Computed values

r2SCAN+rVV10 gives SnSe2 (Ibam) an average QTAIM charge of Sn of 1.29 e and an average QTAIM charge of Se of -0.64 e.
DFT (r2SCAN) predicts that AgGa2Pd2Y (P-3m1) has an average QTAIM charge of Y of 1.79 e, an average QTAIM charge of Pd of -0.95 e, an average QTAIM charge of Ag of -0.15 e and an average QTAIM charge of Ga of 0.13 e.
DFT (r2SCAN) gives B2GeIr5Zn2 (P4/mbm) an average QTAIM charge of Ir of -0.54 e, an average QTAIM charge of Zn of 0.82 e, an average QTAIM charge of Ge of 0.61 e and an average QTAIM charge of B of 0.21 e.
DFT (r2SCAN) predicts that Th2PuP3 (Immm) has an average QTAIM charge of Th of 1.95 e, an average QTAIM charge of Pu of 1.49 e and an average QTAIM charge of P of -1.79 e.
DFT (r2SCAN) gives NbNiRuPt (Pmmm) an average QTAIM charge of Nb of 1.47 e, an average QTAIM charge of Ni of -0.06 e, an average QTAIM charge of Ru of -0.38 e and an average QTAIM charge of Pt of -1.03 e.
DFT (r2SCAN) gives Ga2PdRhSr (I-4m2) an average QTAIM charge of Sr of 1.40 e, an average QTAIM charge of Rh of -0.75 e, an average QTAIM charge of Pd of -0.71 e and an average QTAIM charge of Ga of 0.03 e.
DFT (r2SCAN) gives CoIn3Sc8 (P63mc) an average QTAIM charge of Sc of 1.30 e, an average QTAIM charge of Co of -3.21 e and an average QTAIM charge of In of -2.40 e.
r2SCAN+rVV10 gives BaIn2ThTe4 (P2/m) an average QTAIM charge of Ba of 1.37 e, an average QTAIM charge of In of 0.54 e, an average QTAIM charge of Th of 1.99 e and an average QTAIM charge of Te of -1.11 e.
DFT (r2SCAN) predicts that Al3CuF12K2 (R-3m) has an average QTAIM charge of K of 0.93 e, an average QTAIM charge of Cu of 0.83 e, an average QTAIM charge of Al of 2.64 e and an average QTAIM charge of F of -0.89 e.
DFT (r2SCAN) gives Au5Ge3La2 (Ibam) an average QTAIM charge of La of 1.69 e, an average QTAIM charge of Au of -0.74 e and an average QTAIM charge of Ge of 0.11 e.
r2SCAN+rVV10 predicts that Mn2NiSe3 (P21/m) has an average QTAIM charge of Ni of 0.25 e, an average QTAIM charge of Mn of 1.12 e and an average QTAIM charge of Se of -0.83 e.
DFT (r2SCAN) gives CaF4RbTl (I4mm) an average QTAIM charge of Rb of 0.90 e, an average QTAIM charge of Tl of 0.85 e, an average QTAIM charge of Ca of 1.65 e and an average QTAIM charge of F of -0.85 e.
r2SCAN+rVV10 gives Ag2CeCl8Pb (P2/m) an average QTAIM charge of Ag of 0.69 e, an average QTAIM charge of Pb of 1.34 e, an average QTAIM charge of Ce of 2.18 e and an average QTAIM charge of Cl of -0.61 e.
r2SCAN+rVV10 gives C14H26CdN2O14S2 (P-1) an average QTAIM charge of N of -0.86 e, an average QTAIM charge of H of 0.42 e, an average QTAIM charge of Cd of 1.44 e, an average QTAIM charge of C of 0.07 e, an average QTAIM charge of O of -1.32 e and an average QTAIM charge of S of 3.38 e.
DFT (r2SCAN) predicts that Ir4Sc11Sn9 (Cmmm) has an average QTAIM charge of Sc of 1.45 e, an average QTAIM charge of Ir of -1.93 e and an average QTAIM charge of Sn of -0.92 e.
DFT (r2SCAN) gives CuF8K2Rb (P2/m) an average QTAIM charge of Rb of 0.93 e, an average QTAIM charge of K of 0.91 e, an average QTAIM charge of Cu of 1.81 e and an average QTAIM charge of F of -0.57 e.
DFT (r2SCAN) predicts that Co6Ge4La (P-6m2) has an average QTAIM charge of La of 1.44 e, an average QTAIM charge of Co of -0.06 e and an average QTAIM charge of Ge of -0.27 e.
r2SCAN+rVV10 gives Ca2In3PaTe6 (C2/m) an average QTAIM charge of Ca of 1.46 e, an average QTAIM charge of In of 0.56 e, an average QTAIM charge of Pa of 1.86 e and an average QTAIM charge of Te of -1.07 e.
DFT (r2SCAN) gives CsRe(PO4)2 (P-3) an average QTAIM charge of Cs of 0.93 e, an average QTAIM charge of Re of 2.74 e, an average QTAIM charge of P of 3.87 e and an average QTAIM charge of O of -1.43 e.
DFT (r2SCAN) gives Mo3Na2O16Te3 (C2) an average QTAIM charge of Na of 0.91 e, an average QTAIM charge of Mo of 2.81 e, an average QTAIM charge of Te of 2.47 e and an average QTAIM charge of O of -1.10 e.
DFT (r2SCAN) gives Fe2P2Yb (I4/mmm) an average QTAIM charge of Yb of 1.47 e, an average QTAIM charge of Fe of 0.13 e and an average QTAIM charge of P of -0.86 e.
r2SCAN+rVV10 predicts that CeCs2Se6U (Fm-3m) has an average QTAIM charge of Cs of 0.81 e, an average QTAIM charge of Ce of 1.83 e, an average QTAIM charge of U of 2.00 e and an average QTAIM charge of Se of -0.91 e.
DFT (r2SCAN) gives Ir2Sn2Sr (P4/nmm) an average QTAIM charge of Sr of 1.44 e, an average QTAIM charge of Ir of -1.25 e and an average QTAIM charge of Sn of 0.53 e.
DFT (r2SCAN) predicts that ordered Ba0.25Ca0.75Pd2 (P3m1) has an average QTAIM charge of Ba of 1.12 e, an average QTAIM charge of Ca of 1.38 e and an average QTAIM charge of Pd of -0.66 e.
DFT (r2SCAN) gives FeMo2Se4 (P-1) an average QTAIM charge of Fe of 0.42 e, an average QTAIM charge of Mo of 0.97 e and an average QTAIM charge of Se of -0.59 e.
r2SCAN+rVV10 predicts that CaSc4Te6 (Cmcm) has an average QTAIM charge of Ca of 1.48 e, an average QTAIM charge of Sc of 1.61 e and an average QTAIM charge of Te of -1.32 e.
DFT (r2SCAN) predicts that CoPZr (Pnma) has an average QTAIM charge of Zr of 1.58 e, an average QTAIM charge of Co of -0.24 e and an average QTAIM charge of P of -1.34 e.
DFT (r2SCAN) gives CaGaMgPt (C2/m) an average QTAIM charge of Ca of 1.37 e, an average QTAIM charge of Mg of 1.17 e, an average QTAIM charge of Pt of -2.50 e and an average QTAIM charge of Ga of -0.04 e.
DFT (r2SCAN) gives As2BaFeIr (I-4m2) an average QTAIM charge of Ba of 1.31 e, an average QTAIM charge of Fe of 0.65 e, an average QTAIM charge of Ir of -0.67 e and an average QTAIM charge of As of -0.64 e.
DFT (r2SCAN) gives Eu2O7V2 (C2/m) an average QTAIM charge of Eu of 1.85 e, an average QTAIM charge of V of 2.22 e and an average QTAIM charge of O of -1.16 e.
DFT (r2SCAN) predicts that CoFeIr4 (Cmc21) has an average QTAIM charge of Fe of 0.72 e, an average QTAIM charge of Co of 0.35 e and an average QTAIM charge of Ir of -0.27 e.
DFT (r2SCAN) predicts that Ga2NiY (Cmmm) has an average QTAIM charge of Y of 1.72 e, an average QTAIM charge of Ni of -0.79 e and an average QTAIM charge of Ga of -0.46 e.